DFT results

When the (10-11) surface of ScPt3Ga3 (R-3) (11.0 Å film) is calculated with r2SCAN, the work function is 4.42 eV.
When orthorhombic lead hexafluorozirconate(110) (Cmme) (9.3 Å slab) is calculated with r2SCAN, the electron affinity is 2.96 eV.
We ran PBEsol+DMFT on a nickel-on-cobalt substitution (12-fold site) in tetragonal YCo₉Si₂ (I4₁/amd) (1 of 18 replaced) and found that its largest lasting moment of a d shell in the paramagnet is 0.445 μB and its largest instantaneous moment of a d shell is 1.476 μB.
We ran PET-OMat-S (machine-learned potential) on triclinic LaPd₈In₂ (P1̄) and found that its volume is 17.7 Å³/atom.
We ran r2SCAN on a rubidium-on-barium substitution in monoclinic Ba₂OsHO₆ (Cm) (1 of 10 replaced) (remark: not the ground state) and found that its net spin moment of the cell is 4 μB and its largest spin moment on one atom is 0.414 μB.
We ran PBEsol on a neutral Y vacancy (next to 3 As, 1 Ge and 2 S) in Y8GeAs4S3 (R-3m) (32-atom cell, from the pure elements) and found that its formation energy is 4.49 eV.
We ran vdW-DF3-opt2 on orthorhombic GaAl₂PAs₂(100) (Immm) (5.4 Å slab) and found that its work function is 4.92 eV.
We ran SOGGA on a neutral Sb interstitial in B6P2AsSb3 (P3m1) (48-atom cell) and found that its computed gap between filled and empty levels is 0.000 eV.
We ran mBEEF on Cd substituting for Ga (site 6 of 8) in Ga4P3As (R3m) (1 in 24) (remark: doubtful: it includes the strain energy of another functional's geometry) and found that its substitution energy is 1.59 eV.
When orthorhombic Pd₂B (Pnnm) is calculated with LDA, the density of states within about 0.4 eV of the Fermi level is 0.265 states/eV per atom.
We ran HSE06+D3(BJ) on a neutral sulfur vacancy (site 3 of 6) in trigonal HfSn₄S₆Se₄ (P3m1) (45-atom supercell, elemental reference states) (remark: doubtful: it includes the strain energy of another functional's geometry) and found that its formation energy is 1.98 eV.
We ran r2SCAN+rVV10 on a sheet of W2SeTe3 (P21/m) (1 layer) and found that its mean distance to the nearest neighbour is 2.631 Å, its height between the outermost atoms is 3.683 Å, its lattice constant a is 3.482 Å and its lattice constant b is 6.025 Å.